* hydroxyl-terminated monoclinic HfO₂(1̄11) with 2.3 terminal and 2.3 bridged OH per nm², band of the Mo-O stretch of O bonded to Mo (one mode per cell) at the reacting site after the step O-H* + O-MoO2Cl* → (O)2MoO2* + HCl (earlier: MoO2Cl2 binds at O-H and loses Cl as HCl), supercell cross-section 1.3 nm²: rev-vdW-DF2 (remark: other bonds also changed, which the equation doesn't show; the product may have lower forms) mean length of the stretching bonds 1.696 Å
* amorphous SiO₂ slab bearing 4.1 OH per square nanometer of surface, band of the antisymmetric C-H stretch of CH2 bonded to C and N (the higher in wavenumber of 2 such; one mode per cell) at the reacting site before the step O-H* + (O)2Hf(NEtMe)2* → (O)3Hf(NEtMe)* + HNEtMe (earlier: Hf(NEtMe)4 binds at O-H and loses NEtMe as HNEtMe, then the grafted group loses NEtMe as HNEtMe to another O-H), supercell cross-section 1.5 nm²: rev-vdW-DF2 (remark: one small patch, and a learned potential made the glass) mean length of the stretching bonds 1.106 Å
* amorphous InGaZnO4 with 6.9 OH per nm², band of the C-C stretch of CH3 bonded to C (mixed with the skeletal bend at SiH2 bonded to N and O; bend of OH bonded to Ga and In; the 3rd highest in wavenumber of 3 such; one mode per cell) at the reacting site before the step O-H* + O-SiH2(NHtBu)* → (O)2SiH2* + tBuNH2 (earlier: SiH2(NHtBu)2 binds at O-H and loses NHtBu as tBuNH2), 1.2 nm² cell: rev-vdW-DF2 (remark: one small patch, and a learned potential made the glass) mean length of the stretching bonds 1.535 Å
* clean Si(100)-p(2×2) with buckled dimers, band of the Si-Cl stretch of Cl bonded to Si (one mode per cell) at the reacting site before the step HfCl3* → HfCl2* + Cl* (earlier: HfCl4 dissociates at its bond to Cl), supercell cross-section 1.2 nm²: r2SCAN+rVV10 mean length of the stretching bonds 2.074 Å, Cartesian force constant between the bond's two atoms (along the bond) 13.7 eV/Å²
* clean Ru(0001), band of the symmetric Ru-C stretch of CH bonded to two C and Ru (mixed with the skeletal bend at CH bonded to two C and Ru; one mode per cell) at the reacting site before the step C5H5* → C5H4* + H* (earlier: Cp is adsorbed alone), supercell cross-section 1.0 nm²: rev-vdW-DF2 mean length of the stretching bonds 2.284 Å
* surface-hydroxylated α-Al₂O₃(0001) with bridge-bonded OH at an areal density of 15.3 nm⁻², band of the Al-O stretch of OH bonded to two Al (one mode per cell) at the reacting site after the step O-H* + SiCl4 → O-SiCl3* + HCl, supercell cross-section 1.4 nm²: rev-vdW-DF2 (remark: the product may have lower forms) mean length of the stretching bonds 1.816 Å
* (0001) surface of GaN with three quarters of the outermost gallium atoms bonded to NH₂ and the remainder to NH₃, band of the Ga-N stretch of NH2 bonded to Ga (mixed with the torsion of NH2 bonded to Ga; 11 modes per cell), supercell cross-section 1.0 nm²: rev-vdW-DF2 (remark: the slab has an unscreened polarization field) mean length of the stretching bonds 1.934 Å
* hydroxylated hexagonal La₂O₃(0001) with 10.0 × 10¹⁴ OH per cm², band of the O-H stretch of weakly hydrogen-bonded OH bonded to three La (the lower in wavenumber of 2 such; one mode per cell) at the reacting site before the step O-H* + O-HfCl3* → (O)2HfCl2* + HCl (earlier: HfCl4 binds at O-H and loses Cl as HCl), supercell cross-section 1.2 nm²: GGA-PBEsol (remark: one of several forms of this termination) mean length of the stretching bonds 0.984 Å
* β-Si₃N₄(0001) functionalized with NH₂ at 6.0/nm² and NH at 6.0/nm², band of the N-H stretch of hydrogen-bonded NH2 bonded to Hf and Si (one mode per cell) at the reacting site after the step N-H* + HfBr4 → N-HfBr3* + HBr, supercell cross-section 1.5 nm²: rev-vdW-DF2 (remark: the product may have lower forms) mean length of the stretching bonds 1.044 Å
* bare Mo(110), band of the C-H stretch of CH2 bonded to C and two Mo (the lower in wavenumber of 2 such; one mode per cell) at the reacting site after the step Et* → CH2=CH2* + H* (earlier: Et is adsorbed alone), 1.1 nm² cell: r2SCAN+rVV10 (remark: the product may have lower forms) mean length of the stretching bonds 1.127 Å, Cartesian force constant between the bond's two atoms (along the bond) 22.1 eV/Å²
* Si₀.₅Ge₀.₅(100) with each dimer bearing OH at its Si end and H at its Ge end, on alternating sides from dimer to dimer along the row, band of the Si-O stretch of OH bonded to Si (mixed with the bend of OH bonded to Si; motion of the slab's own bonds; the higher in wavenumber of 2 such; one mode per cell) at the reacting site before the step O-H* + Hf(NMe2)4 → O-Hf(NMe2)3* + HNMe2, supercell cross-section 1.2 nm²: GGA-PBEsol (remark: one random arrangement of the alloy) mean length of the stretching bonds 1.670 Å